DFT results

According to PBEsol ΔSCF on r2SCAN+rVV10 geometries, a surface Hf atom (bonded to 6 O, and to N of the adsorbate; 1.5 Å below the adsorbate-free surface's top heavy atom) beside the adsorbed product of the step O-W(NtBu)2(NMe2)* + H2O → O-W(NtBu)2(OH)* + HNMe2 (earlier: W(NtBu)2(NMe2)2 binds at O-H and loses NMe2 as HNMe2) on hydroxylated m-HfO2(-111) slab with 2.3 singly coordinated and 2.3 bridge-bonded OH groups per nm² of surface (coverage 0.76 per nm²) (remark: its lab check passed, but had no case like this; the product may have lower forms; less sure for a transition metal in a compound) has a Hf 4f7/2 relative binding energy (substrate line set to zero) of 0.20 eV.